L12-ordered CuAu₃, -2% biaxial strain in the (110) plane; PBEsol (remark: without LO-TO splitting); ω_max(Γ) 181 cm⁻¹
Mo₃ZrN₂ (space group Amm2); SevenNet-0 (machine-learned potential) (remark: without LO-TO splitting); ω_max(Γ) 614 cm⁻¹
Pt₅Ti (space group Cmmm); HSE06 (remark: without LO-TO splitting); ω_max(Γ) 224 cm⁻¹
Pb2Sn2SSe3 (space group Pmm2), +1.5% uniaxial strain along [010]; PBEsol (remark: without LO-TO splitting); ω_max(Γ) 182 cm⁻¹
MoWAu8 (space group Cmmm); EAM (force field) (remark: without LO-TO splitting); ω_max(Γ) 159 cm⁻¹
diantimony pentasulfide (space group C2/c); PBEsol (remark: without LO-TO splitting); ω_max(Γ) 338 cm⁻¹
cubic CaFeO3 (space group Pm-3m), on the lattice of SrFeO3; HSE06 (remark: without LO-TO splitting); ω_max(Γ) 541 cm⁻¹
Zn₄CdSeTe₄ (space group R3m); PET-OMAD-S+D3(BJ) (machine-learned potential) (remark: without LO-TO splitting); ω_max(Γ) 229 cm⁻¹
Sn₂Ge₃S₂Te₃ (space group Cm), -1% uniaxial strain along [100]; PET-MAD-S 1.6 (machine-learned potential) (remark: without LO-TO splitting); ω_max(Γ) 258 cm⁻¹
VLi₂RbO₄ (space group I4̄2m), on the lattice of KLi2VO4; PBEsol (remark: without LO-TO splitting); ω_max(Γ) 832 cm⁻¹
Sn₃Se₄Te₂ (space group P3̄m1), -0.8% uniaxial strain along [11-20]; r2SCAN+D3(BJ) (remark: without LO-TO splitting); ω_max(Γ) 245 cm⁻¹
BiBa₄As₃O₁₀ (space group P1); PBEsol (remark: without LO-TO splitting); ω_max(Γ) 705 cm⁻¹